r2SCAN-D4//ωB97X-D3(BJ) gives the gas-phase dissociative electron attachment e⁻ + SbH2(NMe2) → SbH2⁻ + NMe2 (remark: not checked against measurements) a thermodynamic threshold energy at 0 K of 0.52 eV.

PBE0-D3(BJ)//ωB97X-D3(BJ) gives the gas-phase dissociative electron attachment e⁻ + Ti(OMe)3(SMe) → Ti(OMe)3 + SMe⁻ (remark: not checked against measurements) a thermodynamic threshold energy at 0 K of 1.13 eV.